DFT results

BeHg3S4 [I-42m] / HISS / Debye temperature Θ_D from the average sound velocity 236.4 K